Q: What does DFT (r2SCAN) give for the (112)[1-10] symmetric tilt grain boundary in θ-CuAl2 doped with interstitial nitrogen (1.21 solute atoms per nm²) (remark: not checked against measurements; may include another fault beside the boundary; a lower structure may exist; the solute's site lies off the boundary plane)?
A: The segregation energy from the same sort of site in bulk CuAl2 (negative if bound) at the most stable site is 0.06 eV.